DFT results

r2SCAN predicts that orthorhombic FrAuTl2 (Cmcm) has a states at the Fermi level of 0.67 per eV per atom. r2SCAN gives orthorhombic TmZn3 (Pnma) a states at the Fermi level of 0.39 per eV per atom. r2SCAN gives hexagonal Co5Ir (P-62m) a states at the Fermi level of 0.74 per eV per atom. r2SCAN predicts that cubic Ta2WRu (Fm-3m) has a states at the Fermi level of 0.25 per eV per atom. r2SCAN gives orthorhombic CuFeIrS4 (Imma) a states at the Fermi level of 0.19 per eV per atom. r2SCAN gives orthorhombic Dy3Zn11 (Immm) a states at the Fermi level of 0.41 per eV per atom. r2SCAN predicts that orthorhombic Sr2Sn3Ge (Pmm2) has a states at the Fermi level of 0.33 per eV per atom. r2SCAN gives cubic TaCrMnGa (F-43m) a states at the Fermi level of 0.030 per eV per atom. r2SCAN predicts that orthorhombic Ca4AlSi3 (Pmm2) has a states at the Fermi level of 0.22 per eV per atom. r2SCAN+rVV10 predicts that monoclinic Mn2RhS6 (C2/m) has a states at the Fermi level of 0.40 per eV per atom. r2SCAN predicts that Sr2VS4 (Pnma) has a states at the Fermi level of 0.25 per eV per atom. r2SCAN predicts that tetragonal Ni6SnSe2 (I4mm) has a states at the Fermi level of 0.50 per eV per atom. r2SCAN gives Ti3CuAl2N (Fd-3m) a states at the Fermi level of 0.65 per eV per atom. r2SCAN gives orthorhombic ScAu4In (Cmmm) a states at the Fermi level of 0.35 per eV per atom. r2SCAN+rVV10 predicts that orthorhombic SrGaSb (Pnma) has a states at the Fermi level of 0.056 per eV per atom. r2SCAN predicts that NbMnRu2 (P4/mmm) has a states at the Fermi level of 0.36 per eV per atom. r2SCAN gives tetragonal MgMnSn4 (I4/mcm) a states at the Fermi level of 0.45 per eV per atom. r2SCAN+rVV10 gives tetragonal C8H4CuN4NiS4 (P42/mmc) a states at the Fermi level of 0.097 per eV per atom. r2SCAN gives tetragonal Cu4Au2Al (I4/mmm) a states at the Fermi level of 0.28 per eV per atom. r2SCAN predicts that trigonal Ti3NbGa2 (P-3m1) has a states at the Fermi level of 0.68 per eV per atom. r2SCAN gives tetragonal Pd5InAs (P4/mmm) a states at the Fermi level of 0.15 per eV per atom. r2SCAN predicts that Ti6InSb2 (P-62m) has a states at the Fermi level of 0.48 per eV per atom. r2SCAN predicts that tetragonal Ni3Cu (I4/mmm) has a states at the Fermi level of 0.84 per eV per atom. r2SCAN predicts that LiLaTl2 (Fm-3m) has a states at the Fermi level of 0.38 per eV per atom.